DFT results

Within HSE06 ΔSCF on r2SCAN geometries, Pt on Si's site next to Te on Si's site in diamond cubic Si (Fd-3m) (charge 0, atom: Si with 1 Pt at 2.31 Å and 3 Si at 2.32 to 2.33 Å, 2.3 Å from the defect) (remark: such values missed their lab check; the ground state's spin is unsure; one k-point can split like atoms by about 0.3 eV; the frozen core may make Si's shifts 10 to 20% too large) is found to have a Si 2p core-level binding energy shift from the defect-free crystal of -0.79 eV. the reaction Co(tmeda)Cl2(g) + CH3OH(g) → Co(s) + CH3N(CH3)CHCHN(CH3)CH3(g) + HCHO(g) + H2(g) + 2 HCl(g) (tmeda: tetramethylethylenediamine) was studied in RPBE//rev-vdW-DF2 (remark: this method missed its lab check, putting depositions too far uphill), where its reaction energy (electronic) equals 2.47 eV, its Gibbs free energy change at 200 °C for gaseous reactants and products each at 1 bar equals -0.06 eV, its Gibbs free energy change at 300 °C for gaseous reactants and products each at 1 bar equals -0.47 eV and its Gibbs free energy change at 400 °C for gaseous reactants and products each at 1 bar equals -0.89 eV. The bound Cl–vacancy pair, with the vacancy on the N site, in hexagonal vanadium mononitride (P-6m2, #187) was studied in PBEsol on rescaled r2SCAN geometries (remark: not checked against measurements; the lowest interstitial has a host atom off its site, which may take a high barrier to reach; in the undisturbed crystal it would dissolve less, bind to vacancies much more strongly and perhaps move faster; the small cell strains the interstitial, raising its energy), where its log10 of the vacancy concentration per host atom required to trap 50% of the Cl at 100 °C equals -109.3, its log10 of the vacancy concentration per host atom required to trap 50% of the Cl at 400 °C equals -60.3 and its log10 of the vacancy concentration per host atom required to trap 50% of the Cl at 800 °C equals -37.7. Within DFT (r2SCAN), a Zn atom (bonded to 4 O; 3.37 Å from the defect) at interstitial H (charge -1; as a hydroxyl; nearest metals Ga at 2.4 Å, Ga at 2.5 Å, In at 2.6 Å, In at 2.9 Å and Ga at 3.3 Å) in amorphous 3:2:1 indium-gallium-zinc oxide (remark: not checked against measurements; a learned potential made the glass; metals trap two of the electrons, and in HSE06 such forms are almost never as stable as charge +1; without the cell's charged background, about 0.2 eV higher per unit of positive charge; with the core hole its sign may differ) is found to have a Zn 1s binding energy shift without final-state effects, relative to the Zn average in the defect-free film of 0.17 eV and an initial-state Zn 1s core-level shift (CLS) from the same atom's binding energy in the pristine structure of 0.15 eV. Within r2SCAN+rVV10, Cu at the CSL interface of Mo(110) with two graphene layers (solute density one per 1.12 nm², 16:22 coincidence cell, 6.2° rotation, graphene strained by -0.1% and -2.6%) (remark: the same calculation in r2SCAN missed its lab check; an idealized interface, with no sites tried inside the graphene) is found to have a Rice-Wang strengthening energy per solute atom (positive = strengthening, negative = embrittling), solute remaining on the Mo surface of 0.03 eV and a change in ideal work of separation per area, solute remaining on the Mo surface of 0.00 J m-2. The zirconium–gallium complex (Zr_Si–Ga_Si) in α-quartz silicon dioxide (P3221, #154) (N↑ − N↓ equivalent to 2 μB at q = +1 and 1 μB at q = 0, higher-lying local minimum at q = 0) was studied in DFT (r2SCAN) (remark: it has rearranged away from the named sites; the same atoms are lower as another defect; one charge would lose its carrier to a band; this method missed its lab check), where its (+/0) CTL above the VBM equals -0.39 eV and its (+/0) CTL below the CBM equals 7.00 eV. the second transition state for cleavage of the Si-N bond in the silicon nitride cluster model Si(NH2)3-NH2 by aqueous HF2⁻ (1 further explicit water, etchant at 1 mol/L, associative path; at this point: Si-N breaks) was studied in B3LYP-D4/C-PCM, where its d(Si–N) for the bond to the leaving group equals 2.695 Å and its magnitude of the imaginary wavenumber equals 106 cm⁻¹. Within r2SCAN+rVV10//rev-vdW-DF2, *HCOOH → *COOH + *H on C6H6*-precovered Mo(321), 1.2 C6H6* nm⁻² (slab cell with a surface area of 1.67 nm²) (remark: the same calculation in rev-vdW-DF2 missed its lab check on clean surfaces' barriers; any barrier to entering the layer is left out) is found to have a saddle-point energy with respect to the gaseous reactant of -1.80 eV. The ligand transfer F* + CH3OH → OCH3* + HF, which hands OCH3 to a top Li atom (originally bonded to 5 F) on (100) surface of LiF (1.18 nm² slab cell) was studied in r2SCAN+rVV10 (remark: this method missed its lab check on barriers; a higher saddle may lie on the way; a lower path may exist; the saddle may be that of another motion), where its activation barrier relative to the adsorbed state equals 1.82 eV, its TS energy relative to separated reactants equals 1.38 eV and its reverse barrier from the adsorbed products equals 0.85 eV. Within DFT (r2SCAN), the chlorine–calcium complex (Cl_O–Ca_Zr) in m-zirconium oxide (net charge -1, at the O lattice position having 3 Zr atoms 2.05 to 2.16 Å away) is found to have a Bader effective charge of an individual O atom at a distance of 3.0 Å from the defect center of -1.29 e, an average partial charge from Bader analysis of 2 oxygen atoms 3.4 Å away from the defect center of -1.35 e, an average partial charge from Bader analysis of 2 oxygen atoms 3.5 Å away from the defect center of -1.35 e, a Bader effective charge of an individual O atom at a distance of 3.7 Å from the defect center of -1.31 e, a Bader charge of one O atom 3.9 Å from the defect center (lower value of the 2 types at that distance) of -1.36 e and a Bader charge of one O atom 3.9 Å from the defect center (higher value of the 2 types at that distance) of -1.30 e. Within r2SCAN+rVV10, an adsorbed ruthenium cluster of 2 atoms on clean monoclinic WO3(001) (lowest-energy 2D structure, lying flat) (remark: an atom lies within the surface) is found to have a minimum intra-cluster Ru-Ru bond length of 2.51 Å, a shortest interatomic distance to O in the surface of 1.96 Å, a cluster net charge from Bader analysis of 1.69 e, a net Hirshfeld spin moment of the cluster of 1.8 Bohr magnetons and a cluster–support adhesion energy, E_adh (gas-phase cluster fixed in the adsorbed geometry as reference, positive for binding) of 5.52 eV. the hydrolysis of the Si–O bond of Si(CH3)2F-OSiH3 (a low-k organosilicate cluster model) in aqueous solution (+3 explicit H2O, pure H2O, associative) was studied in ωB97M-V/SMD//B3LYP-D4 (remark: this method missed its lab check), where its electronic energy of formation of the first intermediate (adduct) from the isolated reactants equals 41.5 kJ/mol, its relative electronic energy of TS2 (H transfer, separated reactants as zero) equals 43.6 kJ/mol, its Eel(INT2, adduct) − Eel(separated reactants) equals 42.1 kJ/mol and its electronic energy of TS3 (Si–O bond cleavage and H transfer) relative to separated reactants equals 42.3 kJ/mol. MgZnO2 (Pmc21) with Sb on 12.5% of the Mg sites (2.6×10²¹ cm⁻³) (ordered alloy, periodic array of neutral dopants, at the undoped r2SCAN lattice, site symmetry m, no spin-orbit coupling) was studied in DFT (r2SCAN) (remark: not checked against measurements; the host is distorted throughout the cell; another form is close in energy, and other methods may prefer it), where its calculated mean position of the second-lowest majority-spin-channel impurity band within the gap with respect to the valence-band top equals 2.97 eV, its calculated lowest energy of the second-lowest majority-spin impurity band in the forbidden gap, measured from the valence-band maximum equals 2.89 eV, its calculated top of the second-lowest majority-spin impurity band in the gap above the valence band edge equals 3.05 eV, its filling of the second-lowest majority-spin impurity band in the gap equals 100 %, its Sb-projected weight of the second-lowest majority-spin impurity band within the bandgap equals 50 % and its proportion of the second-lowest in-gap impurity band localised on the neighbours of Sb (majority spin) equals 29 %. Within rev-vdW-DF2, solid Zn2(C9H18NO)2(Et)2 (C9H18NO has SMILES CC1(C)CCCC(C)(C)N1[O-]) (molecular crystal, space group P-1, 1 formula unit per primitive cell, an ordered model of a disordered crystal) is found to have a mean Zn-O bond length of 1.977 Å, a mean Zn-C bond length of 1.950 Å, a shortest intermolecular H···H distance of 2.00 Å, a shortest intermolecular C···H distance of 2.76 Å and a shortest intermolecular C···C distance of 3.77 Å. Within r2SCAN+rVV10, a shorted metal-ferroelectric-metal structure of Pca2_1 Hf0.5Zr0.5O2(001) with Ti-terminated TiN(111) as top and bottom electrodes (8 cation planes thick, ordered alloy, rock-salt TiN strained to fit the film, abrupt single-domain model, polarization counted from cubic fluorite, with 1/2 O removed and 1/2 F added for each outermost cation at its top interface, polarized toward the top interface) (remark: not checked against measurements) is found to have an E⊥ in the film (normal to the film plane, negative if opposing P) of -0.8 MV/cm. 2H-phase MoTe2 (P63/mmc) with 4.17% Hf-for-Mo substitution (dopant concentration 5.4×10²⁰ cm⁻³) (layered bulk, q = 0 dopants in a periodic supercell, cell fixed at the host r2SCAN+rVV10 lattice, dopant site mm2, spin-orbit coupling not included) was studied in r2SCAN on r2SCAN+rVV10 geometries (remark: not checked against measurements; another form is close in energy, and other methods may prefer it; its carriers are neither clearly free nor bound; the valence band edge is ill-defined), where its calculated mean energy of the majority-spin in-gap impurity band above the valence band maximum equals 0.79 eV, its calculated lower edge of the majority-spin in-gap impurity band relative to the VBM equals 0.62 eV, its calculated height of the majority-spin in-gap dopant band top above the VB edge equals 0.89 eV, its occupancy of the majority-spin in-gap impurity band equals 0.0 %, its Hf character of the majority-spin in-gap impurity band equals 1 % and its percentage of the dopant-induced majority-spin band in the gap residing on the atoms next to hafnium equals 5 %. Within r2SCAN+rVV10, the removal of one surface atom as SiF4(g) on rearranged form of bare β-Si3N4(0001), after adsorbing 6.0 HF per nm² (1.50 nm² cell) (remark: not checked against measurements; a rebuilt layer, which a real surface needn't reach; an upper bound) is found to have a ΔE_removal at the most favorable site found, with any ligands drawn from the surface of 8.90 eV. Within DFT (r2SCAN), a Ga atom (bonded to 6 O; 3.49 Å from the defect) at an O vacancy holding one H (charge -1; as H on metal; the missing O was bonded to 1 In and 2 Ga; nearest metals In at 1.8 Å, Ga at 2.0 Å, Ga at 2.2 Å, Ga at 3.3 Å and Ga at 3.5 Å) in amorphous ternary oxide containing indium and gallium in a mole ratio of 1 to 5 (remark: such values missed their lab check; a learned potential made the glass; metals trap two of the electrons, and in HSE06 such forms are almost never as stable as charge +1) is found to have a C_Q(⁷¹Ga) of -28.8 MHz and an EFG tensor asymmetry of 0.27. A surface Si atom (bonded to Si and 2 Ge, and to As of the adsorbate; 0.4 Å below the adsorbate-free surface's top heavy atom) beside reacted AsH3 (split into AsH2 (on Si) and H (on Si)) on adsorbate-free (100) surface of Si0.5Ge0.5 with p(2×2)-ordered tilted dimers (surface coverage 0.82 nm⁻²) was studied in r2SCAN ΔSCF on r2SCAN+rVV10 geometries (remark: its lab check passed, but had no case like this; one random arrangement of the alloy; other products may be lower), where its Si 2p3/2 core-level binding energy (CLBE, from the surface's pre-adsorption vacuum level, aligned to one measured peak) equals 104.09 eV, its Si 2p3/2 BE shift from the substrate signal equals -0.12 eV, its initial-state term of ΔEB(Si 2p3/2) relative to the substrate line equals -0.16 eV and its ΔBE_final(Si 2p3/2) vs. substrate peak equals 0.04 eV. Within r2SCAN+rVV10, vacancy-compensated Sr-doped Hf0.5Zr0.5O2 in the antipolar Pbca structure, 6.25% Sr on cation sites, 3.12% V_O on O sites (lattice-matched to the polar phase's (001) plane under +2% biaxial strain, own minimum-energy orientation, cation disorder from a single Hf15Zr15Sr2O62 SQS) is found to have a Q_Bader(Sr), mean of 1.60 e, a Q_Bader(Hf), mean of 2.72 e, a Q_Bader(Zr), mean of 2.68 e and a Q_Bader(O), mean of -1.36 e. Iron replacing titanium in rutile titania (M_tot = 5 μ_B at q = -1, M_tot = 4 μ_B at q = -2) was studied in HISS (remark: depends on the cell's size), where its generalized coordinate change ΔQ, charge states -1/-2 equals 1.28 amu^½ Å and its largest single-atom relaxation between charge states -1 and -2 equals 0.11 Å. Within ωB97M-V/SMD//B3LYP-D4, the aqueous cleavage of the Si-O bond of SiF-O at a corner of the prism Si6O9, on the edge between its two triangles, whose other corners bear H (a cluster model of SiO2) by water (helped by H3PO4) (associative attack at 1 molar etchant, with 3 more water molecules included explicitly) (remark: this method missed its lab check) is found to have a free energy of the product complex with respect to the isolated reactants at 25 °C of 20.0 kJ/mol. Within DFT (r2SCAN), grain boundary diffusion of Re along the Σ5 (310)[001] symmetric tilt grain boundary in fcc Rh (remark: this method missed its lab check) is found to have a relative energy of substitutional Re, referenced to the most stable Re state there of 0.00 eV, an excess energy of the Re_Rh–V_Rh defect complex over the most favorable Re state there of 1.50 eV and a relative energy of the Re interstitial or interstitialcy, referenced to the most stable Re state there of 1.17 eV. Within rev-vdW-DF2, SiHCl3 on NbSi2(10-12) with Si termination and an I precoverage of 5.2 per nm² (slab cell with a surface area of 1.53 nm²) (remark: the surface itself rearranges) is found to have a Cl–Si bond length in the adsorbate of 2.05 Å and a Si–H bond length in the adsorbate of 1.48 Å.